Simulation summary

When an N atom (bonded to N and C, and to Ru of the surface) of intact adsorbed benzotriazole on Ru(0001) slab with an ordered (2×2) overlayer of O adatoms in threefold hcp positions (¼ monolayer) (coverage = 0.99/nm2) is calculated with r²SCAN+rVV10, the bonded N–N distance is 1.35 Å, the interatomic distance between bonded N and C atoms is 1.36 Å, the adsorbate–substrate bond distance d(N–Ru) is 2.05 Å and the height h above the top non-H atom of the adsorbate-free slab is 0.7 Å.
We ran ωB97M-V//PBE0-D3(BJ) on the gas-phase reaction MoCl2(OiPr)3 → MoCl2(OiPr)2 + OiPr (remark: not checked against measurements) and found that its bond dissociation energy at 298 K (as an enthalpy) is 262.0 kJ mol⁻¹, its reaction free energy at 298 K and 1 bar is 202 kJ mol⁻¹, its reaction free energy at 500 K and 1 bar is 160 kJ mol⁻¹ and its reaction free energy at 700 K and 1 bar is 119 kJ mol⁻¹.
We ran HSE06 on r²SCAN geometries on hexagonal GaN (P63mc) in which Sn substitutes for 2.08% of the Ga (dopant concentration 9.2×10²⁰ cm⁻³) (regularly spaced neutral dopants, constrained to the pristine r2SCAN cell, no SO coupling) (remark: this method missed its lab check) and found that its computed energy gap change of the dopant-free host with an equal number of excess electrons in a homogeneous neutralizing background is -0.102 eV, its absorption-edge blueshift for the pristine host with as many added electrons and a uniform compensating background is 1.250 eV, its optical mass of the pristine host at the same free-electron density with compensating jellium is 0.399 m0 and its unscreened plasma frequency of the undoped host with the same number of electrons in a jellium background is 1.78 eV.
We ran hybrid DFT (HSE06) on interstitial O in HfO2 (Pca21, no. 29) (charge -1, spin 1/2, about C1 symmetry, nucleus: O with 3 Hf at 2.03 to 2.18 Å, 2.37 Å from the atom with the most spin) (remark: this charge is never the stable one; the electron may be partly the host's own) and found that its a_iso(¹⁷O) is -3.96 MHz, its anisotropic ¹⁷O hyperfine coupling constant b (A∥ = a + 2b) is -3.12 MHz, its ¹⁷O quadrupolar coupling constant CQ is 1.21 MHz, its ηQ is 0.61, its Voronoi atomic spin population ρ is 0.016 electrons and its s contribution to the site's PAW-sphere spin magnetisation is 0.001 electrons.
We ran HSE06 on r²SCAN geometries on an O atom (bonded to 4 Zn; 3.90 Å from the defect) at an O vacancy (charge 0; the missing O was bonded to 4 Zn; nearest metals Zn at 1.5 Å, Zn at 1.6 Å, Zn at 2.3 Å, Zn at 2.4 Å and Zn at 3.6 Å) in a-Ga-Zn-O (cation ratio Ga:Zn = 1:5) (remark: such values missed their lab check; a learned potential made the glass) and found that its ¹⁷O C_Q is -1.99 MHz.
We ran r²SCAN-D4//ωB97X-D3(BJ) on the reaction Zn(C2H5)2(g) + SiH4(g) → Zn(C2H5)(SiH3)(g) + C2H6(g) (remark: not checked against measurements) and found that its enthalpy of activation at 298 K (singlet pathway, from separated reactants) is 139.7 kJ mol⁻¹.
We ran r²SCAN+rVV10 on the band of the Hf-N stretch of N bonded to two C and Hf (mixed with the torsion of CH3 bonded to C; the 3rd highest in wavenumber of 3 such; 2 modes per cell) at the reacting site after the step O-H* + Hf(NEtMe)4 → O-Hf(NEtMe)3* + HNEtMe on α-cristobalite SiO2(101) with a single-silanol density of 4.9 nm⁻² (supercell cross-section 1.6 nm²) (remark: not checked against measurements; the product may have lower forms; less sure, as it couples to atoms that were held) and found that its IR intensity per cell with the field normal to the surface is 5.1 km/mol.
When an isolated neutral P–P atom pair (most stable electronic state found, E = 0 for the dissociated atoms) is calculated with scalar-relativistic Hartree-Fock (remark: not checked against measurements), the V(r = 0.9 Å) is 94.89 eV, the V(r = 1 Å) is 64.61 eV, the V(r = 1.1 Å) is 42.75 eV, the V(r = 1.2 Å) is 26.75 eV, the V(r = 1.3 Å) is 15.52 eV and the V(r = 1.4 Å) is 8.019 eV.
We ran DFT (r2SCAN) on a Ga atom (bonded to 4 O at 1.80 to 1.88 Å) in a-InGaZnO4 (cooling rate 3 K/ps) (undefected host, quenched structure no. 2) (remark: such values missed their lab check; a learned potential made the glass) and found that its ⁷¹Ga quadrupole coupling C_Q (eQV_zz/h) is -14.6 MHz and its asymmetry parameter η of the electric field gradient tensor is 0.49.
When a surface Ru atom (bonded to 6 Al and 4 Ru, and to O and C of the adsorbate; 0.1 Å above the adsorbate-free surface's top heavy atom) beside reacted Co(CO)3(NO) (split into C2CoNO3 (on Al and Ru) and CO (on Ru)) on clean RuAl(110) (coverage = 1.00/nm2) is calculated with RPBE ΔSCF on r²SCAN+rVV10 geometries (remark: its lab check passed, but had no case like this; its calibration, in a metal, may not carry over; other products may be lower), the Ru 3d5/2 BE (vs. EF, one-point calibration to experiment) is 278.79 eV.
When the gas-phase dissociative electron attachment e⁻ + AcOMe → CH3C(O)OCH2⁻ + H (parent molecule: methyl acetate) is calculated with ωB97M-V//ωB97X-D3(BJ) (remark: not checked against measurements), the thermochemical threshold Eth(0 K) is 3.63 eV.
We ran hybrid DFT (HSE06) on In substituting for Si in free-standing monolayer MoSi2N4 (remark: not checked against measurements) and found that its formation energy when neutral (from solid In and diamond-structure Si) is 4.91 eV.